Computed values

At the r2SCAN level, α-copper indium diselenide shows a crystal density of 5.68 g/cc, a formation energy ΔEcp relative to the most competing phases of -35 meV/atom and an atomization energy per atom of 3.40 eV/atom. As measured, it has a density of 5.75 g/cm³ and a cohesive energy of 3.239 eV per atom (mass spectrometry).